- Pb6ZrO8 (100) (P21/c, monoclinic): DFT (r2SCAN) surface formation energy 0.05 J/m^2
- Zn2TiGeN4 (I-4), (102) surface: DFT (r2SCAN) surface formation energy 1.90 J/m^2